{"compound": "V_O defect in the interface region of a-SiO2 on a-InGaZnO4", "system": "layer: amorphous SiO2, distance from interface 1: 5.6 Å, bonded atoms: 2 Si, Fermi level: VBM of a-InGaZnO4, reference: O2 molecules", "method": "HISS", "remark": "one site in one model; a lower state of another sort isn't counted; not converged with the cell's size; not checked against measurements", "formation energy (q = +2) [eV]": -2.45}
{"compound": "H interstitial near the interface of pseudomorphic Al0.25Ga0.75As with GaAs(001)", "system": "interface 1, 5.7 Å into the GaAs, charge-dependent bonding: 1 As + 1 Ga (q = +1), 1 Ga (q = -1)", "method": "TASK", "remark": "one site in one model; shallow levels aren't counted; its depth differs with its charge", "lowest-energy charge state with the Fermi level at the GaAs valence band edge [e]": 1, "stable charge q at the GaAs conduction-band edge Fermi level position [e]": -1}